First-principles data

MACE-MPA-0 (machine-learned potential) run on CsKNO8I (space group I-4m2) (remark: doubtful: the cell and its end members may not have kept one structure) finished: energy of mixing ΔE_mix (reference states: Cs2NO8I and K2NO8I, both in space group I-4m2) = 1.633 meV atom⁻¹